When interstitial tin (Sn_{i}) diffusion in zinc-blende InP [F-43m, cubic] (path: the lowest for long-range travel, charge 0) is calculated with hybrid DFT (HSE06) (remark: a rival form or path lies close; the same calculation in r2SCAN missed its lab check), the migration volume (positive if pressure raises the barrier) is -0.1 Å³, the rate of change of the diffusion barrier with equibiaxial tensile strain in the (001) plane, lowest value over orientations is -40 meV/%, the strain derivative of the migration barrier for biaxial strain in the (001) plane (tensile positive), maximum over orientations is 21 meV/%, the minimum strain derivative of the migration barrier over orientations, uniaxial stress along [110] (tensile strain positive) is -38 meV/% and the max. dE_m/dε over orientations (uniaxial stress ∥ [110], tensile ε > 0) is 10 meV/%.
When a C atom (bonded to 3 H and C; one of 4 alike) of intact adsorbed Zr(NEtMe)4 on TaN(100) (cubic, clean, distorted) (surface coverage 0.65 nm⁻²) is calculated with r2SCAN ΔSCF on r2SCAN+rVV10 geometries (remark: its lab check passed, but had no case like this; the thin slab distorts; the surface is metastable, as it has a lower form; the slab is probably too thin, so it may be 0.4 eV off; the hole is probably overscreened in this small cell; a charge-transfer final state, so the main line may lie higher), the C 1s BE (vs. EF, one-point calibration to experiment) is 286.49 eV.
When a silicon vacancy (V_Si) in the vicinity of the Si(111)-SiO2 interface (Si side of interface 2, 3.8 Å in, site bound to 4 Si) is calculated with DFT (r2SCAN) (remark: one site in one model; one charge is only metastable; a nearby site is lower; a lower state of another sort isn't counted; the same calculation in HSE06 missed its lab check), the Et − Ev (-1/-2), Si is 0.90 eV.
When near-interface N_O plus H in an a-Al2O3/a-InGaZnO4 stack (2.5 Å from interface 1 on the amorphous InGaZnO4 side) is calculated with hybrid DFT (HSE06) (remark: one site in one model; the passivant doesn't stay bonded at the defect), the spin-only total magnetic moment of the supercell, charge state +4 is 0.00 μB.
We ran LAK on r2SCAN geometries on an O atom (bonded to 2 In and 1 Ga; 3.62 Å from the defect) at interstitial H (charge -1; as H on metal; nearest metals In at 1.9 Å, In at 1.9 Å, In at 2.4 Å, In at 3.1 Å and In at 3.2 Å) in amorphous In-Ga oxide (In:Ga = 3:1) (remark: such values missed their lab check; a learned potential made the glass; usually not the lowest form at this charge) and found that its C_Q(¹⁷O) is 4.68 MHz.
We ran r2SCAN ΔSCF on Al_{La}–V_{O} in hexagonal La2O3 [P-3m1, trigonal] (charge +2, on the O site with 6 La at 2.73 Å and the O site with 4 La at 2.37 to 2.45 Å, atom: O with 1 Al at 1.80 Å and 3 La at 2.45 to 3.00 Å, 1.8 Å from the defect) (remark: such values missed their lab check) and found that its O 1s core-level shift relative to the same site in the perfect crystal is 0.53 eV, its O 1s BE shift referenced to the mean over O sites in the pristine host is 0.66 eV, its initial-state O 1s binding-energy shift with respect to the corresponding site in the pristine crystal is 0.27 eV and its screening contribution to the O 1s binding-energy shift with respect to the corresponding site in the pristine crystal is 0.26 eV.
We ran DFT (r2SCAN) on an O atom (bonded to 2 Ga and 2 Zn; to 1 Ga and 3 Zn without the defect; 3.33 Å from the defect) at interstitial H (charge +1; as a hydroxyl; nearest metals Zn at 2.5 Å, Ga at 2.5 Å, Ga at 2.5 Å, Ga at 2.6 Å and Zn at 2.8 Å) in gallium zinc oxide (amorphous, 1 Ga per 1 Zn) (remark: such values missed their lab check; a learned potential made the glass; includes a lasting rearrangement of the glass) and found that its C_Q(¹⁷O) is 2.95 MHz and its EFG asymmetry parameter η is 0.41.
When the reaction NH3(g) → N(surface) + 3/2 H2(g) on W(110) surface carrying 1.2 adsorbed nitrogen atoms per nm², with no termination before adsorption (0.85 nm^2 surface supercell) is calculated with RPBE//r2SCAN+rVV10 (remark: r2SCAN+rVV10 missed its lab check), the mean energy change of the reaction on going from zero to this coverage is -0.74 eV.
We ran HSE06-D3(BJ)//r2SCAN+rVV10 on the etch step (*O)Si(OH)3 + H2O(g) + H2O(g) → *OH + H2O(g) + Si(OH)4(g) (H2O breaking the last Si-O back bond, with a second H2O as the proton's relay; once the site has reacted with 2 H2O) on α-quartz SiO2(10-10) with 7.6 vicinal silanols per nm² (1.31 nm² cell) (remark: not checked against measurements; other bonds change too) and found that its relative energy of the separated products (separated reactants = 0) is 0.99 eV and its E(adsorbed products) − E(separated reactants) is -0.81 eV.
When C_{Si}–F_{C} in 4H-SiC (on h-site Si and k-site C, then h-site C and h-site Si after taking an electron, spin moment 1 μB for charge -2 and 0 μB for charge -3, metastable state at charge -3) is calculated with HSE06 + one-dimensional multiphonon theory (remark: one charge is never the lowest (negative U); depends on where the coupling is taken; such values missed their lab check badly, and real capture can be far faster), the direct MPE electron capture cross section at 300 K (initial charge -2) is 1.9e-21 cm², the direct MPE electron capture cross section at 150 K (initial charge -2) is 3.6e-23 cm², the direct MPE electron capture cross section at 450 K (initial charge -2) is 1.2e-20 cm², the electron capture coefficient Cn at 300 K by direct multiphonon capture, initial charge state -2 is 3.7e-14 cm³/s and the apparent activation energy for thermally activated electron capture, from σn(T) near 300 K, capture at charge -2 is 0.13 eV.
We ran r2SCAN+rVV10 on the etch step (*N)3SiF + HF(g) → (*N)2SiF2 + *NH (HF breaking the Si-N back bond) on amorphous Si3N4 functionalized with NH2 (4.3/nm²) and NH (4.3/nm²) (cleavage of the 1.75 Å bond of the Si initially coordinated by F at 1.61 Å and N at 1.74, 1.74 and 1.75 Å, cell area 1.16 nm²) (remark: this method missed its lab check on barriers; a proton is already shared or passed in the adsorbed state; its edge-sharing tetrahedra may be unusually reactive; one patch of a glass that a learned potential made; one site of one small amorphous model; the surface is metastable, as it has a lower form) and found that its intrinsic activation barrier (referenced to the adsorbed reactants) is 2.02 eV.
When vanadium substituting for yttrium in bixbyite Y2O3 (6-fold O-coordinated Y site, mean distance 2.28 Å, total magnetic moment 0 μB for q = +2 and 1 μB for q = +1) is calculated with DD-r2SCAN (remark: the host also self-traps holes; such values missed their lab check), the Eem^vert (h⁺ capture, initial q = +1) is 0.99 eV and the vertical valence-band-to-defect transition energy, initial charge +2 is 3.85 eV.
We ran RPBE-D3(0) on r2SCAN+rVV10 geometries on one Cl atom on free-standing monolayer h-BN with a four-atom hole (one N and its three neighbours) whose 6 rim atoms each carry one H (atom at the site where it lands) and found that its total magnetization is 1 μB.
We ran LAK on r2SCAN geometries on an O atom (bonded to 3 In; 3.81 Å from the defect) at two interstitial H from a split H2 (charge 0; as one H on metal and a hydroxyl; the metals nearest to either H are In at 1.8 Å, Zn at 2.3 Å, Zn at 2.4 Å, In at 2.8 Å and In at 2.8 Å) in amorphous In-Zn oxide (In:Zn = 5:1) (remark: such values missed their lab check; a learned potential made the glass) and found that its C_Q(¹⁷O) is 5.03 MHz.
We ran DFT (r2SCAN) on C on O's site with added H near the interface of amorphous Al2O3 on amorphous InGaZn4O7 (1.9 Å into the amorphous InGaZn4O7 from interface 1) (remark: one site in one model; one charge is only metastable; the passivant doesn't stay bonded at the defect; includes a wider rearrangement of the stack; an unsure charge correction; the same calculation in HSE06 missed its lab check) and found that its E(+5/+4) − EV, with EV of amorphous InGaZn4O7 is 2.65 eV.
When the reaction GaCl2* → GaCl* + Cl* (decomposition of an adsorbed fragment; the group's Cl moves to a surface Al atom that is three or more bonds from its site, and its Ga atom bonds to a surface N atom that is two bonds from its site) at two bonded surface atoms (Al-H and N-GaCl2) on otherwise uncovered AlN(10-10) (slab area 1.23 nm² per cell) is calculated with r2SCAN+rVV10 (remark: the surface rearranged as it relaxed; so low a frequency is only rough), the transition-state ν_imag (lower bound) is 54 cm-1.
We ran RPBE on rescaled r2SCAN geometries on neutral V_{Mo} in tetragonal MoSi2 [I4/mmm, tetragonal] (reference state for the removed atom: pure Mo) (remark: not checked against measurements; vacancy energies converge slowly with the cell's size in this crystal) and found that its energy of formation is 3.62 eV.
We ran rev-vdW-DF2//r2SCAN+rVV10 on the removal of one surface atom as AlCl3(g) on bare RuAl(110) following chlorine adsorption, 16.0 × 10¹⁴ cm⁻² Cl added (1.00 nm^2 surface supercell) (remark: not checked against measurements; a rebuilt layer, which a real surface needn't reach; an upper bound; r2SCAN+rVV10's magnetism here may be an artefact) and found that its removal energy of the most easily removed site found, with surface species providing any ligands is 0.76 eV.
When a Zn atom (bonded to 4 O; 3.25 Å from the defect) at an O vacancy with one H 2.6 Å away (charge +1; as H on metal; the missing O was bonded to 1 In and 3 Zn; the metals nearest to the vacant site are Zn at 2.4 Å, Zn at 2.6 Å, Zn at 2.7 Å, In at 2.9 Å and Zn at 3.1 Å) in indium zinc oxide (amorphous, 1 In per 5 Zn) is calculated with DFT (r2SCAN) (remark: not checked against measurements; a learned potential made the glass; includes a lasting rearrangement of the glass; without the cell's charged background, about 0.2 eV higher per unit of positive charge; with the core hole its sign may differ), the initial-state Zn 1s core-level binding energy shift relative to the Zn average in the defect-free film is 0.32 eV and the initial-state Zn 1s core-level shift (CLS) from the same atom's binding energy in the pristine structure is 0.21 eV.
We ran r2SCAN+rVV10 on a single Al adatom on Al(111) with W in a quarter of its top layer (remark: the added element's arrangement is assumed) and found that its shortest distance to an Al atom at the transition state of the lowest-barrier hop is 2.74 Å, its hTS of the easiest hop (zero at the clean surface's outermost atom) is 2.13 Å and its magnitude of the adatom's Hirshfeld spin moment at the transition state of the lowest-barrier hop is 0.00 μB.
When an O atom (bonded to 1 In and 2 Ga; 2.90 Å from the defect) at an O vacancy with one H 2.5 Å away (charge +1; as H on metal; the missing O was bonded to 3 Ga; the metals nearest to the vacant site are Ga at 1.8 Å, Ga at 2.2 Å, Ga at 2.3 Å, Zn at 2.8 Å and Ga at 3.1 Å) in amorphous In-Ga-Zn oxide (In:Ga:Zn = 1:4:1) is calculated with HSE06 on r2SCAN geometries (remark: such values missed their lab check; a learned potential made the glass), the C_Q(¹⁷O) is -5.40 MHz.
When an O atom (bonded to 3 Ga; 3.48 Å from the defect) at interstitial H (charge +1; as a hydroxyl; nearest metals Ga at 2.4 Å, Ga at 2.4 Å, Ga at 2.5 Å, Ga at 2.5 Å and Ga at 2.6 Å) in amorphous Ga2O3 (a-Ga2O3) is calculated with DFT (r2SCAN) (remark: not checked against measurements; a learned potential made the glass; without the cell's charged background, about 0.2 eV higher per unit of positive charge; with the core hole its sign may differ), the initial-state O 1s core-level binding energy shift relative to the O average in the defect-free film is 0.56 eV and the initial-state O 1s core-level shift (CLS) from the same atom's binding energy in the pristine structure is 0.09 eV.
When gaseous Mn(SiH3)(CO)4⁻ (doublet, anion of: tetracarbonyl(silyl)manganese) is calculated with ωB97X-D3(BJ), the maximum C-Mn-Si angle is 173 deg.
We ran PBE0-D4//rev-vdW-DF2 on the sublimation 1/2 Cd2(C7H14NS2)4(s) → CdC14H28N2S4(g) (C7H14NS2 has SMILES CC(C)N(C(=S)[S-])C(C)C) (molecular crystal, space group P21/c, Z = 2 in the primitive cell) (remark: the same calculation in rev-vdW-DF2 missed its lab check on differences between like compounds) and found that its sublimation energy excluding zero-point and thermal contributions is 167.3 kJ/mol and its Δ_subH at 298 K is 164.0 kJ/mol.